DFT results

Task: estimate the HSE06 result for the complex formed by H at an interstitial site and a Ga antisite on the As site in zinc-blende gallium monoarsenide (charge 0, spin 1/2, about Cs symmetry, nucleus: As with 4 Ga at 2.44 to 2.46 Å, 4.11 Å from the atom with the most spin, mean of 2 alike) (remark: the isotropic part lacks core polarization; in a test radical the isotropic part was over 25% off the all-electron value).
Answer: isotropic ⁷⁵As hyperfine coupling a 24.8 MHz and axial ⁷⁵As hyperfine coupling b (A∥ = a + 2b) 14.8 MHz